First-principles data

Task: estimate the DFT-r2SCAN result for one impact of a neutral 50 eV Ar atom on H-passivated 2×1 Si(100) surface with each dimer atom capped by a single H (incident at 55° from the normal, on a line that passes 1.07 Å from H 1.4 Å above the top and 1.85 Å from Si at the top, slab at 0 K, at the moment of the greatest force on the projectile) (remark: not checked against measurements; one trajectory, not a mean).
Answer: potential energy relative to the slab at rest and the projectile at infinity 20.52 eV